Calculations on an O atom (of a hydroxyl; neighbours Zn at 2.04 Å (which has 4 O), Zn at 2.09 Å (5 O), In at 2.15 Å (6 O); H at 0.987 Å; 0.99 Å from the defect) at interstitial H (charge +1; as a hydroxyl; nearest metals Zn at 2.4 Å, Zn at 2.5 Å, Zn at 2.6 Å, In at 2.7 Å and Zn at 2.9 Å) in amorphous InGaZnO$_{4}$ with LAK with a full core hole on r2SCAN geometries (remark: such values missed their lab check; a learned potential made the glass; includes a lasting rearrangement of the glass) yield a shift in the O K-edge absorption threshold with respect to the same atom without the defect of 2.01 eV and an O K-edge absorption centroid shift relative to the same atom without the defect of 0.93 eV.